Computed values

r2SCAN gives a neutral S vacancy in Pb6S2Se3Te in P-3m1 (36-atom cell, from the pure elements) a defect formation energy of 2.42 eV.

mBEEF predicts that triclinic niobium vanadium oxide (NbV3O10) in P1, No. 1 (remark: doubtful: it includes the strain energy of another functional's geometry) has a formation energy per atom of -2.56 eV/atom.

PBEsol predicts that a (11-20)-oriented hexagonal Nb4GaC2P surface in P-6m2, No. 187 (film 6.4 angstroms in thickness) has a work function φ of 3.78 eV.

PBEsol gives the (100) surface of GaTaO4 in C2/m (6.0 Å film) a surface energy of 1.86 J m-2.